{"compound": "Ca2Bi3 intermetallic", "space_group": "C2/m, no. 12", "method": "DFT (PBEsol)", "Debye temperature from elastic constants [K]": 138.1}